manganese monogermanide (MnGe) (P6/mmm, no. 191), (101̄0)-oriented surface, 15.9 Å thin film by r2SCAN+rVV10 -> work function φ 4.5 eV